Computed values

crystal & symmetry & functional & remark & energy of mixing from Ca2SiSe4 and Ca2SiTe4 in the Cmmm structure [meV/atom] \\
\hline
Ca₂SiTeSe₃ & Amm2 & PBEsol+D3(BJ) & doubtful: it includes the strain energy of another functional's geometry & -23.94 \\